formula & space group & theory & remark & total magnetic moment per atom [μB/atom] \\
\hline
MgZr3Os2 & P4/mmm & DFT-r2SCAN & - & 0.00 \\
Sr2MgSi2O7 & P-1 & DFT-r2SCAN & - & 0.00 \\
Co5Pd & R32 & DFT-r2SCAN & - & 1.60 \\
La4GeTeS2Br2 & R3m & r2SCAN+D4 & - & 0.00 \\
Eu3Be2Si4 & P-62m & DFT-r2SCAN & - & 2.38 \\
TaBO4 & I-4 & DFT-r2SCAN & - & 0.00 \\
BaCS3 & Pnma & r2SCAN+rVV10 & - & 0.00 \\
LiTaIrGa & F-43m & DFT-r2SCAN & - & 0.00 \\
CaPt & Cmcm & DFT-r2SCAN & - & 0.00 \\
Y2RhSi3 & P6/mmm & DFT-PBE & - & 0.00 \\
NaOsTeO6 & P2/c & r2SCAN+rVV10 & - & 0.00 \\
Co2Be & Fd-3m & DFT-r2SCAN & the magnetic order is undecided & 0.97 \\